Calculated properties

gas-phase reaction ZrCl3(acac) → ZrCl3 + acac, acac: acetylacetonato
functional: PBE0-D3(BJ)
closest Zr···O distance to the leaving ligand in the undissociated reactant: 2.062 Å
longest Zr-O contact to the leaving ligand before dissociation, in the reactant: 2.127 Å
Wiberg-Mayer bond order to the leaving group (total): 1.12
Bader fragment charge of the leaving ligand before dissociation: -0.62 e
electronic dissociation energy to unrelaxed fragments: 606 kJ mol⁻¹